formula & system & functional & result \\
\hline
wurtzite GaN with P on 2.08% of the anion sites & stress-free, Ga48PN47 cell & r²SCAN+rVV10 & crystal volume per cation-sublattice site 22.91 Å³; ratio of the c to the a lattice parameter 1.629; mean wurtzite internal parameter u 0.3766 \\
α-cristobalite SiO2(101) with 4.9 single silanols per nm² & band of the antisymmetric Si-C stretch of CH3 bonded to Si (mixed with the motion of the slab's own bonds; rock of CH3 bonded to Si; 2 modes per cell) at the reacting site before the step O-SiMe3* + SiCl4 → O-SiCl3* + SiMe3Cl (earlier: SiMe3(NMe2) binds at O-H and loses NMe2 as HNMe2), 1.6 nm² cell & PBEsol & average interatomic distance in the bonds that stretch 1.864 Å \\